First-principles data

- AsI<sub>6</sub>MnTl(11-20) (P312), 14.6 Å film: r²SCAN largest single-site spin moment (m<sub>max</sub>) 4.419 μ_B
- C<sub>7</sub>Ta<sub>6</sub>Ti (R-3m), N<sub>C</sub> defect (site 1 of 4), 3.57% N: r²SCAN N(E) within ~0.4 eV of E<sub>F</sub> 0.294 states/eV per atom